At the DFT-r2SCAN level, a (100)-oriented surface of Bi2RhY [P4/nmm] (11.3 Å thick) (remark: doubtful) shows a density of states within about 0.2 eV of the Fermi level of 0.497 states/eV per atom. At the DFT-PBEsol level, a (100)-oriented surface of NiPdFe [I4mm] (3.9 Å thick) shows a density of states within about 0.2 eV of the Fermi level of 1.063 states/eV per atom and a spin polarisation near the Fermi level of -64.13 %.